crystal & symmetry & functional & root mean square Fermi velocity [10⁵ m/s] & plasma frequency along the a axis [eV] & plasma frequency for light polarized along b [eV] & c-axis plasma frequency [eV] \\
\hline
orthorhombic ZrCuGe & Pnma, orthorhombic & r²SCAN & 3.89 & 3.77 & 2.70 & 2.83 \\